Calculated properties

We ran r²SCAN+rVV10 on Im-3m V(100) on Fm-3m TiN(100), fit 2 and found that its separation work is 2.71 J/m2, its closest atomic contact across the interface is 2.03 Å and its contact potential difference is 0.945 eV.